{"compound": "tetragonal silicon dioxide (SiO2)", "space_group": "I4_1/amd", "system": "(100) surface, 5.3 Å film", "experiment": "SiO2 (amorphous): ionisation energy 9.4 eV", "method": "PBEsol", "ionization potential [eV]": 6.9}
{"compound": "rhombohedral SnSi3", "space_group": "R3m", "system": "(11-20) surface, 4.0 Å film, hydrogen-capped", "method": "HSE06@PBE", "ionization potential [eV]": 5.4}
{"compound": "4H-tin(IV) sulfide", "system": "nanosheet, 5 layers", "experiment": "SnS2 (P-3m1): ionisation energy 6.44 eV (single crystal, 300 K, slight surface contamination, possible band bending, XPS)", "method": "HSE06@PBE", "remark": "doubtful", "ionization potential [eV]": 7.1}
{"compound": "rhombohedral Cd4HgS5", "space_group": "R3m", "system": "(11-20) surface, 6.2 Å film", "method": "PBEsol", "ionization potential [eV]": 5.8}
{"compound": "zinc-blende SiGe", "system": "(110) surface, 9.9 Å film, hydrogen-capped", "method": "PBE", "ionization potential [eV]": 4.6}
{"compound": "YScInN3", "space_group": "I4mm", "system": "(110) surface, 7.0 Å film", "method": "PBEsol", "ionization potential [eV]": 3.8}
{"compound": "monoclinic TeSe", "space_group": "C2", "system": "(100) surface, 22.0 Å film", "method": "PBE", "ionization potential [eV]": 5.3}
{"compound": "trigonal lutetium trifluoride (LuF3)", "space_group": "P-3c1", "system": "(0001) surface, 6.8 Å film", "method": "PBE", "ionization potential [eV]": 8.8}